Computed values

## BaSrTiSnO6 (Pmmm)
rigid-ion Morse (force field) results
G_H: 90.89 GPa
isotropic Young's modulus in the Voigt–Reuss–Hill (VRH) scheme: 229.2 GPa
maximum zone-centre phonon frequency ω_max of the modelled cell: 751.4 cm^-1
Poisson's ratio (Voigt–Reuss–Hill average): 0.261
polycrystalline longitudinal sound velocity: 6.738 km s⁻¹
transverse elastic wave velocity in the polycrystal: 3.833 km s⁻¹

## PdNiGe2 (P21/m)
MACE-MPA-0 (machine-learned potential) results
G_H: 42.30 GPa
isotropic Young's modulus in the Voigt–Reuss–Hill (VRH) scheme: 113.0 GPa

## In4Ga4Sb7As (Pm)
PET-MAD-S 1.6 (machine-learned potential) results
G_H: 24.39 GPa
isotropic Young's modulus in the Voigt–Reuss–Hill (VRH) scheme: 62.17 GPa
maximum zone-centre phonon frequency ω_max of the modelled cell: 218.9 cm^-1
formation energy referenced to the R3m phases of InGaSb2 and InGaAs2: 19.81 meV/atom
Poisson's ratio (Voigt–Reuss–Hill average): 0.275
empirically predicted hardness H_V: 3.682 GPa

## Ga4AlB3N4As4 (P3m1)
PET-OMat-S (machine-learned potential) results
G_H: 74.64 GPa
isotropic Young's modulus in the Voigt–Reuss–Hill (VRH) scheme: 184.7 GPa
elastic modulus C11: 225.9 GPa
elastic modulus C12: 65.73 GPa
elastic modulus C13: 44.02 GPa
elastic modulus C33: 298.3 GPa

## titanium tantalum oxide TiTa3O8 (P2/m)
PET-OMat-S (machine-learned potential) results
G_H: 102.3 GPa
isotropic Young's modulus in the Voigt–Reuss–Hill (VRH) scheme: 265.8 GPa
maximum zone-centre phonon frequency ω_max of the modelled cell: 685.3 cm^-1
Poisson's ratio (Voigt–Reuss–Hill average): 0.299
polycrystalline longitudinal sound velocity: 6.487 km s⁻¹
transverse elastic wave velocity in the polycrystal: 3.473 km s⁻¹

## zincblende aluminum monophosphide
PBEsol results
G_H: 45.50 GPa
isotropic Young's modulus in the Voigt–Reuss–Hill (VRH) scheme: 116.2 GPa
elastic modulus C11: 127.8 GPa
elastic modulus C12: 66.32 GPa
elastic modulus C44: 59.17 GPa
Poisson's ratio (Voigt–Reuss–Hill average): 0.277

## intermetallic CuInAl (Amm2)
PET-OMAD-S (machine-learned potential) results
G_H: 25.95 GPa
isotropic Young's modulus in the Voigt–Reuss–Hill (VRH) scheme: 70.63 GPa

## InGa3PBi2Sb (Cm)
PET-OMAD-S (machine-learned potential) results
G_H: 20.56 GPa
isotropic Young's modulus in the Voigt–Reuss–Hill (VRH) scheme: 53.83 GPa
maximum zone-centre phonon frequency ω_max of the modelled cell: 290.3 cm^-1
formation energy referenced to the R3m phases of InGa3PSb3 and InGa3PBi3: 3.644 meV/atom
Poisson's ratio (Voigt–Reuss–Hill average): 0.309
polycrystalline longitudinal sound velocity: 3.410 km s⁻¹